{"formula": "MgAuSb", "sg": "F-43m, cubic", "xc": "SevenNet-l3i5 (machine-learned potential)", "longitudinal sound speed in the polycrystalline material [km s⁻¹]": 3.308, "shear sound speed (polycrystalline) [km s⁻¹]": 1.305, "Debye temperature from elastic constants [K]": 153.8}
{"formula": "ZnAlGaSiAs4", "sg": "I-4, tetragonal", "xc": "rVV10", "longitudinal sound speed in the polycrystalline material [km s⁻¹]": 5.164, "shear sound speed (polycrystalline) [km s⁻¹]": 3.024, "Debye temperature from elastic constants [K]": 349.7}
{"formula": "Y3In3SeS5", "sg": "Cm, monoclinic", "xc": "PBEsol", "longitudinal sound speed in the polycrystalline material [km s⁻¹]": 3.794, "shear sound speed (polycrystalline) [km s⁻¹]": 2.131, "Debye temperature from elastic constants [K]": 241.1}
{"formula": "La4NiPd3Zn2", "sg": "Cm, monoclinic", "xc": "r2SCAN", "longitudinal sound speed in the polycrystalline material [km s⁻¹]": 3.635, "shear sound speed (polycrystalline) [km s⁻¹]": 1.596, "Debye temperature from elastic constants [K]": 190.6}